Simulation summary

bare Ta(110), surface Ta atom (bonded to H and 10 Ta, and to C and Ga of the adsorbate; 0.1 Å above the adsorbate-free surface's top heavy atom) beside reacted GaEt3 (split into C2H5Ga (on Ta), C2H5 (on Ta), C2H4 (on Ta) and H (on Ta)), coverage 0.81 per nm² by r²SCAN ΔSCF on r²SCAN+rVV10 geometries (remark: its lab check passed, but had no case like this; other products may be lower) => Ta 4f7/2 binding energy (referenced to the Fermi level, calibrated to one measured line) 22.10 eV, ΔBE(Ta 4f7/2) vs. the substrate peak 0.54 eV, initial-state contribution to the Ta 4f7/2 core-level shift relative to the substrate peak 0.51 eV, screening component of the substrate-referenced tantalum 4f7/2 binding-energy shift 0.03 eV
bare θ-TaN(0001), ending in Ta, surface Ta atom (bonded to H and 3 N, and to C of the adsorbate; level with the adsorbate-free surface's top heavy atom) beside reacted SiMe3(NMe2) (split into C4H12NSi (on Ta), CH2 (on Ta) and H (on Ta)), surface coverage 1.12 nm⁻² by r²SCAN ΔSCF on r²SCAN+rVV10 geometries (remark: its lab check passed, but had no case like this; the surface is metastable, as it has a lower form; its calibration, in a metal, may not carry over; other products may be lower) => Ta 4f7/2 binding energy (referenced to the Fermi level, calibrated to one measured line) 22.82 eV